Computed values

trigonal Mo2WTaC4 in P3m1 | r2SCAN meta-GGA | density of states within about 0.2 eV of the Fermi energy 0.321 states/eV per atom
orthorhombic Ga2AuAgBa in Imm2 | r2SCAN meta-GGA | density of states within about 0.2 eV of the Fermi energy 0.345 states/eV per atom | direction-averaged ωp 4.388 eV | direction-averaged ρλ 19.37 10⁻¹⁶ Ω m²
hexagonal Hf2OSe in P63/mmc | DFT-LDA | density of states within about 0.2 eV of the Fermi energy 0.299 states/eV per atom
tetragonal ScCaSe2 in P4/mmm | DFT (PBEsol) | density of states within about 0.2 eV of the Fermi energy 0.399 states/eV per atom | average Fermi velocity 5.804 10⁵ m/s | G_Hill 44.44 GPa | VRH Young's modulus 109.7 GPa | elastic constant C11 123.0 GPa | elastic constant C12 66.74 GPa